Calculated properties

## Hf/θ-TaN(0001) (single adatom, clean Ta-terminated surface)
rev-vdW-DF2 results
shortest distance to an Ta atom at the most stable adsorption site: 2.79 Å
height above the topmost atom of the clean surface at the most stable adsorption site: 2.15 Å
Bader charge at the preferred adsorption site: 0.29 e
adatom local spin magnetic moment, magnitude, by Hirshfeld analysis at the energetically most favorable site: 0.82 μ_B

## isolated silver adatom on the (110) surface of tantalum subjected to 1.5% tensile biaxial strain
r²SCAN+rVV10 results
shortest distance to an Ta atom at the most stable adsorption site: 2.75 Å
height above the topmost atom of the clean surface at the most stable adsorption site: 2.12 Å
Bader charge at the preferred adsorption site: -0.44 e
adatom local spin magnetic moment, magnitude, by Hirshfeld analysis at the energetically most favorable site: 0.00 μ_B